{"compound": "amorphous InGaZnO₄ (a-InGaZnO₄)", "system": "O atom (bonded to 1 In, 2 Ga and 1 Zn; 2.64 Å from the defect) at an O vacancy holding two H (charge 0; as two H on metals; the missing O was bonded to 1 In, 1 Ga and 1 Zn; nearest metals Ga at 1.9 Å, Zn at 2.3 Å, In at 2.5 Å, Ga at 2.8 Å and Ga at 3.1 Å)", "method": "LAK on r²SCAN geometries", "remark": "such values missed their lab check; a learned potential made the glass; includes a lasting rearrangement of the glass", "quadrupole coupling C_Q of ¹⁷O [MHz]": 2.68}